{"compound": "isolated slab with 8 metal-atom layers built from bulk antipolar Pbca Hf0.5Zr0.5O2 in the (011) orientation", "system": "indexed on a 10.0 × 5.2 × 5.1 Å cell, Hf and Zr in alternate planes, with 6 H2O taken up on each face per 73 Å² cell", "method": "r2SCAN+rVV10", "remark": "not checked against measurements; some molecules are loosely bound and turn easily; sensitive to the arrangement of H", "mean cation–O bond length for 3-coordinate O on the higher-vacuum-level side [Å]": 2.13, "average net Bader charge of O with 3 cation neighbors at the face with the higher E_vac [e]": -1.32, "average bond length of OH bonded to 1 cation on the surface with the higher vacuum level [Å]": 2.08, "average Bader charge of OH bonded to 1 cation on the surface with the higher vacuum level [e]": -0.69, "avg. bond length of OH bound to 2 cations (higher-E_vac face) [Å]": 2.17, "avg. Bader charge of 2-fold cation-coordinated OH on the slab face with higher E_vac [e]": -0.70}
{"compound": "freestanding (001)-oriented HfO2 thin film 6 cation layers thick, cut from the ferroelectric orthorhombic Pca2_1 phase", "system": "polar axis c, with 2 H2O taken up on each face per 26 Å² cell, faces named by its polarization as cut", "method": "r2SCAN+rVV10", "remark": "not checked against measurements; the film left that phase as it relaxed, and what it became depends on the search", "mean bond length of oxygen with 3 cation neighbours on the positively polarised face [Å]": 2.08, "average Bader charge of O_3c on the P+ surface [e]": -1.29}